WC run on Nb1 O6 Rb2 Ta1 [Fm-3m], on the lattice of K2TaNbO6 (remark: doubtful) finished: hole conductivity effective mass (directional harmonic mean) = 1.395 m0
MS2 run on Mo1 O9 W2 [Cmmm] finished: hole conductivity effective mass (directional harmonic mean) = 1.850 m0
PBEsol run on GeSi2O6 [C222] (remark: doubtful) finished: hole conductivity effective mass (directional harmonic mean) = 3.042 m0
LDA run on Ge1 O8 Si1 Sn2 [Pm], -1.5% biaxial strain in the (001) plane finished: hole conductivity effective mass (directional harmonic mean) = 1.787 m0
r2SCAN run on O5 Ta2 [Cmmm] finished: hole conductivity effective mass (directional harmonic mean) = 2.122 m0
PBE run on CsLiClBr [R3m] finished: hole conductivity effective mass (directional harmonic mean) = 1.478 m0
PBEsol run on Al1 B1 N2 [P-4m2] (remark: doubtful) finished: hole conductivity effective mass (directional harmonic mean) = 0.717 m0
r2SCAN run on LiBiV4O12 [P-1], at 7.5 GPa finished: hole conductivity effective mass (directional harmonic mean) = 0.852 m0